Computed values

Within SG4, C₄H₉N₅ (C2/c, No. 15) (-1% (001) biaxial strain) is found to have an electron effective mass m* of 4.53 m0.
Within GGA-PBEsol, BaMn2PSb (I4mm) (spins alternating (001) planes) is found to have a unit-cell parameter a of 3.872 angstrom, a c of 13.64 angstrom, a D_calc of 6.494 g/cm³ and a ⟨dNN⟩ of 2.518 angstrom.
Within WC, ordered Mg₀.₂Cd₀.₄Hg₀.₄S (R3m, No. 160) (at p = 4 GPa) is found to have a calculated direct gap Eg,dir of 0.652 eV.
Within DFT-LDA, Pd6NiBi (P4/mmm) (-1% uniaxial strain along [001]) is found to have a strain-induced change in total energy of 0.060 meV per atom and a uniaxial stress (tension positive) of -0.453 GPa.